Simulation summary

## tetragonal GaBN2 in No. 115
DFT-r2SCAN results
remark: doubtful: the cell and its end members may not have kept one structure
energy of mixing from BN and GaN in the F-43m structure: 349.8 meV/atom